| Compound | Symmetry | Theory | Result |
|---|---|---|---|
| NiTa$_{4}$Te$_{4}$ | Pbam | r²SCAN+rVV10 | field gradient Vzz (Ni) 6.64 ×10²¹ V/m²; field gradient's asymmetry (Ni) 0.01; quadrupole coupling size (Ni) 26.0 MHz; highest NQR line (Ni) 13.0 MHz |
| NiZn$_{2}$ | Cmcm | DFT-r2SCAN | field gradient Vzz (Ni) 1.22 ×10²¹ V/m²; field gradient's asymmetry (Ni) 0.29; quadrupole coupling size (Ni) 4.77 MHz; highest NQR line (Ni) 2.42 MHz |
| bismuth indate | R$\bar{3}$ | DFT-r2SCAN | field gradient Vzz (Bi) -14.9 ×10²¹ V/m²; field gradient's asymmetry (Bi) 0.00; quadrupole coupling size (Bi) 152 MHz; highest NQR line (Bi) 25.4 MHz; field gradient Vzz (In) 2.76 ×10²¹ V/m²; field gradient's asymmetry (In) 0.00 |
| La$_{3}$Ni$_{2}$Rh$_{7}$ | R$\bar{3}$m | DFT-r2SCAN | field gradient Vzz (Ni) 1.77 ×10²¹ V/m²; field gradient's asymmetry (Ni) 0.00; quadrupole coupling size (Ni) 6.94 MHz; highest NQR line (Ni) 3.47 MHz |
| HfTaW | Imma | DFT-r2SCAN | field gradient Vzz (Hf) 1.16 ×10²¹ V/m²; field gradient's asymmetry (Hf) 0.48; quadrupole coupling size (Hf) 94.8 MHz; highest NQR line (Hf) 19.8 MHz; field gradient Vzz (Ta) -7.59 ×10²¹ V/m²; field gradient's asymmetry (Ta) 0.30 |
| Na$_{2}$LiMnF$_{6}$ | P2$_{1}$/c | r²SCAN+U | field gradient Vzz (Na) -0.60 ×10²¹ V/m²; field gradient's asymmetry (Na) 0.24; quadrupole coupling size (Na) 1.50 MHz; highest NQR line (Na) 0.758 MHz; field gradient Vzz (Li) -0.188 ×10²¹ V/m²; field gradient's asymmetry (Li) 0.34 |
| Ni$_{3}$RhPt$_{4}$ | I4/mmm | DFT-r2SCAN | field gradient Vzz (Rh) -1.35 ×10²¹ V/m²; field gradient's asymmetry (Rh) 0.00 |
| ScCu$_{3}$Zn$_{2}$ | P6$_{3}$/mmc | DFT-r2SCAN | field gradient Vzz (Sc) -1.40 ×10²¹ V/m²; field gradient's asymmetry (Sc) 0.00; quadrupole coupling size (Sc) 7.47 MHz; highest NQR line (Sc) 1.60 MHz; field gradient Vzz (Zn) 3.83 ×10²¹ V/m²; field gradient's asymmetry (Zn) 0.00 |